DFT results

r2SCAN with HSE06 band edges gives the H interstitial (H_i) in Ag2P3 in C2/m, no. 12 a transition level above valence band (+1/0) of 1.00 eV and a transition level below conduction band (+1/0) of 0.02 eV.